First-principles data

hybrid DFT (HSE06) run on AlN, potassium-for-aluminum substitution, ground-state configuration in each charge state (remark: the spin is unsure; not checked against measurements) finished: CTL (0/-1) referenced to the valence band edge, cell volume changed hydrostatically by -1.5% = 1.685 eV, CTL (0/-1) referenced to the valence band edge, cell volume changed hydrostatically by +1.5% = 1.670 eV, CTL (0/-1) referenced to the valence band edge, -2% in-plane biaxial strain on (001) = 1.901 eV, CTL (0/-1) referenced to the valence band edge, +2% in-plane biaxial strain on (001) = 1.436 eV, thermodynamic transition level (0/-1) relative to the valence band maximum, uniaxial stress along [100] giving -1% strain, energetically preferred orientation = 1.719 eV, thermodynamic transition level (0/-1) relative to the valence band maximum, uniaxial stress along [100] giving +1% strain, energetically preferred orientation = 1.637 eV
hybrid DFT (HSE06) run on zinc-blende Si0.5Ge0.5 in F-43m, pair made of a boron-for-germanium substitution and a hydrogen interstitial defect, an ordered alloy, charge -1, spin 1/2, about C3v symmetry, nucleus: Si with 4 Ge at 2.40 Å, 8.09 Å from the atom with the most spin, mean of 3 alike (remark: this charge is never the stable one; probably depends on the cell's size; the isotropic part lacks core polarization) finished: isotropic part of the ²⁹Si hyperfine tensor = -19.5 MHz, anisotropic ²⁹Si hyperfine constant b (A∥ = a + 2b) = -0.69 MHz
a collision-limit estimate on r²SCAN-D4//PBE0-D3(BJ) run on gas-phase reaction YCl2(SMe) → YCl2 + SMe (remark: not checked against measurements) finished: upper-bound log10 k(p→∞) at 200 °C, with k in s⁻¹ = -21.3, upper-bound log10 k(p→∞) at 300 °C, with k in s⁻¹ = -14.4, upper-bound log10 k(p→∞) at 400 °C, with k in s⁻¹ = -9.5
DFT (r2SCAN) run on amorphous In-Ga-Zn oxide (In:Ga:Zn = 5:1:6), In atom (bonded to 5 O; to 6 O without the defect; 2.86 Å from the defect) at interstitial H (charge -1; as a hydroxyl; nearest metals In at 2.5 Å, In at 2.6 Å, Zn at 2.6 Å, Zn at 2.7 Å and In at 2.9 Å) (remark: not checked against measurements; a learned potential made the glass; it may ionize in a larger cell; metals trap two of the electrons, and in HSE06 such forms are almost never as stable as charge +1; includes a lasting rearrangement of the glass; without the cell's charged background, about 0.2 eV higher per unit of positive charge; with the core hole its sign may differ) finished: In 1s XPS binding energy shift (initial-state approximation) referenced to the mean of all In sites in the defect-free film = 0.32 eV, change in the atom's initial-state In 1s binding energy on introducing the defect = 0.23 eV
RPBE//r²SCAN+rVV10 run on initially clean bixbyite In2O3(111) with 20.3 adsorbed H atoms per nm², simulation cell with a 1.78 nm² cross-section parallel to the surface (remark: a rebuilt layer, which a real surface needn't reach; electrons probably enter the slab's conduction band, so it's sensitive to the cell and method) finished: shift of the vacuum level from the unmodified surface, relative to the potential deep in the slab = -0.86 eV
hybrid DFT (HSE06) run on β-CSi, ruthenium-for-silicon substitution, ground-state configuration in each charge state (remark: not checked against measurements) finished: trap level Et − Ev (0/+) = 0.80 eV, pressure derivative of the (+1/0) level position above the valence-band maximum = 6 meV/GPa, d[EC − ε(+1/0)]/dP = -8 meV/GPa
RPBE//rev-vdW-DF2 run on the reaction BHCl* → BCl* + H* on Rh(111) (remark: not checked against measurements) finished: ΔrE for separately adsorbed species = -1.02 eV
DFT (r2SCAN) run on amorphous InGaZnO4 (cooled at 270 K/ps), In atom (bonded to 5 O; 3.21 Å from the defect) at interstitial H (charge +1; as a hydroxyl; nearest metals Zn at 2.3 Å, Zn at 2.4 Å, Ga at 2.5 Å, Ga at 2.8 Å and In at 3.2 Å) (remark: not checked against measurements; a learned potential made the glass; without the cell's charged background, about 0.2 eV higher per unit of positive charge; with the core hole its sign may differ) finished: In 1s XPS binding energy shift (initial-state approximation) referenced to the mean of all In sites in the defect-free film = 0.83 eV, change in the atom's initial-state In 1s binding energy on introducing the defect = 0.28 eV
transition-state theory on optB88-vdW//r²SCAN+rVV10 run on Co native oxide surface model: wurtzite CoO(0001), 5.7 OH/nm², all bridging, reaction Ru(tmm)(CO)3 → Ru(tmm)(CO)2* + CO (Ru(tmm)(CO)3 = tricarbonyl(trimethylenemethane)ruthenium), surface cell area 1.40 nm², p = 10 Pa (remark: r2SCAN+rVV10 missed its lab check on sticking probabilities; a lower path may exist; this method nearly closes the oxide's gap) finished: log10(k/s⁻¹) from the adsorbed state at 250 °C = 0.4
r²SCAN on r²SCAN+rVV10 geometries run on fluorosilicate glass (SiOF) with 7% F (modelled as Si36F8O68), reaction Si-F + H2O → Si-OH + HF of one molecule with one Si-F bond, at one 1.58 Å bond picked as typical, with the attacked Si bonded to F at 1.58, O at 1.60, O at 1.62 and O at 1.62 Å, and the leaving F to 1 Si (remark: not checked against measurements; the glass is a bond-switching model) finished: pre-reactive complex energy relative to the separated reactants (free molecule and empty glass) = -0.28 eV
TASK run on interstitial C atom close to the interface between SiO2 and 4H-SiC(11-20), 0.9 Å into the amorphous SiO2 from interface 1, bonded to 1 C + 1 O at charge +2, bonded to 1 O at charge -2 (remark: one site in one model; includes a wider rearrangement of the stack; the defect moves or rebonds away from this site; the same calculation in HSE06 missed its lab check) finished: +2/0 CTL referenced to the 4H-SiC VBM = 0.19 eV
CCSD(T)//ωB97X-D3(BJ) run on formation of the weakly bound complex SnH2⁺ plus free CF3 and 2 outgoing electrons by electron impact on gas-phase SnH2(CF3) (remark: not checked against measurements) finished: thermodynamic threshold (T = 0 K) = 9.40 eV
scalar-relativistic MP2 run on pair of neutral Pd and La atoms in vacuum, lowest-energy state found, separate α and β spatial orbitals (remark: unlike r2SCAN's) finished: difference between the numbers of majority- and minority-spin electrons at 0.7 Å = 1
rev-vdW-DF2 run on one Mg atom on free-standing monolayer 1H-TaS2 with O in place of one S of the upper face, where it lands from below finished: q_Bader(Mg) = 1.60 e, Hirshfeld spin moment of Mg = 0.00 μ_B, total magnetic moment = 0 μ_B, shortest Mg–S interatomic distance = 2.35 Å
r²SCAN+rVV10 run on a-Si3N4 with 4.3 NH2/nm² and 4.3 NH/nm², reaction N-H* + MoO2Br2 → N-MoO2Br* + HBr, cell footprint 1.16 nm² (remark: its edge-sharing tetrahedra may be unusually reactive; one patch of a glass that a learned potential made; the slab has a lower form) finished: length of the Mo-N bond created by the reaction, measured in the product = 1.91 Å
a mean-field microkinetic model on rev-vdW-DF2 (worse than guessing on published processes) run on Ni2Si thermal ALD recipe (first pulse: Ni(CH2CHCH2)2, second pulse: SiH3N(CH3)2, substrate: Ni-terminated δ-Ni2Si(100), axis convention: b < a < c), doses: 10 Pa for 2 s then 100 Pa for 10 s, with 5 s purges (remark: this model missed its lab check; growth from the precursor alone may be false; the precursor already loosens a ligand as it lands; the model has no sink for the precursor's carbon, so any that stays limits growth; saturation is unsure, as dense layers rebuild the surface; self-limited growth, off the film's composition, with solid C favoured) finished: net Ni growth per cycle at 100 °C = 0.80 atoms/nm², net Si growth per cycle at 100 °C = 1.6 atoms/nm²